Ti2TaW2Mo4 (space group C2/m) | DFT-r2SCAN | field gradient Vzz (Ti): -0.68 ×10²¹ V/m² | field gradient's asymmetry (Ti): 0.51 | quadrupole coupling size (Ti): 4.06 MHz | highest NQR line (Ti): 0.847 MHz | field gradient Vzz (Ta): 2.99 ×10²¹ V/m² | field gradient's asymmetry (Ta): 0.53
tetragonal Al4Ru5Fe (space group P4/mmm, no. 123) | DFT-r2SCAN | formation energy: -0.6 eV per atom
tetragonal GaCu3Ca2Ge4 (space group P-4m2, no. 115) | DFT-r2SCAN | nearest neighbours (Cu–Ge): 2.39 Å | nearest neighbours (Ga–Ge): 2.54 Å | nearest neighbours (Ca–Cu): 3.11 Å
trigonal Sc3CNS (space group P-3m1, no. 164) | DFT-r2SCAN | field gradient Vzz (S): 2.60 ×10²¹ V/m² | field gradient's asymmetry (S): 0.00 | quadrupole coupling size (S): 4.36 MHz | highest NQR line (S): 2.18 MHz
rhombohedral TbCsS2 (space group R-3m, no. 166) | r²SCAN+rVV10 shifted to the HSE06 gap (remark: 4f levels left out) | onset of direct absorption at 1 per μm: 3.59 eV | calculated onset above band gap: 0.60 eV | onset of direct absorption at 10 per μm: 3.74 eV | direct absorption at 589 nm: 0.00 per μm | efficiency of an ideal solar cell 0.5 μm thick by direct absorption: 0.7 %
monoclinic HfCrCuS4 (space group Cm, no. 8) | DFT-r2SCAN | magnetic moment: 0.0 μB per atom
orthorhombic Cd2PdLa (space group Cmcm, no. 63) | DFT-r2SCAN | unscreened plasma energy of free electrons: 3.49 eV | least unscreened plasma energy over polarisations: 2.44 eV | lowest plasmon: 10.39 eV | sunlight absorbed by an opaque piece: 43 % | daylight through a 10 nm film: 21 % | width of hyperbolic range: 0.00 eV
tetragonal Ga6PdSr (space group P4/mmm, no. 123) | DFT-r2SCAN | interband ε2 (3 eV): 15 | interband ε2 (5 eV): 5.8
monoclinic MoNa2F5 (space group C2/c, no. 15) | r²SCAN+U | mean Bader basin volume (Na): 8.5 Å³ | mean Bader basin volume (Mo): 13.0 Å³ | mean Bader basin volume (F): 16.5 Å³
trigonal Pu2NaK3O9 (space group P-3m1, no. 164) | DFT-r2SCAN | magnetic moment: 0.0 μB per atom
orthorhombic MgBa4Si2N6 (space group Fddd, no. 70) | DFT-r2SCAN | electron effective mass: 0.84 electron masses
FeRh2Cu (space group P4/mmm) | DFT-r2SCAN | quadrupole coupling size (Cu): 9.14 MHz | highest NQR line (Cu): 4.57 MHz
trigonal InPbSbBr6 (space group P-31c, no. 163) | r²SCAN+rVV10 | mean Bader basin volume (Pb): 25.6 Å³ | mean Bader basin volume (In): 30.7 Å³ | mean Bader basin volume (Sb): 20.6 Å³ | mean Bader basin volume (Br): 40.8 Å³
monoclinic Rh6TaZr5 (space group C2/m, no. 12) | DFT-r2SCAN | unscreened plasma energy of free electrons: 3.65 eV | least unscreened plasma energy over polarisations: 2.30 eV | lowest plasmon: 12.63 eV | sunlight absorbed by an opaque piece: 45 % | daylight through a 10 nm film: 21 % | width of hyperbolic range: 0.00 eV
C9H16DyNaO9 (space group P-1) | r²SCAN+rVV10 (remark: 4f levels left out) | energy above hull: 87 meV/atom | density: 2.26 g/cm³
monoclinic BiGa2Pd8 (space group C2/m, no. 12) | DFT-r2SCAN | field gradient Vzz (Ga): 3.72 ×10²¹ V/m² | field gradient's asymmetry (Ga): 0.31 | quadrupole coupling size (Ga): 15.4 MHz | highest NQR line (Ga): 7.82 MHz | field gradient Vzz (Bi): -31.0 ×10²¹ V/m² | field gradient's asymmetry (Bi): 0.30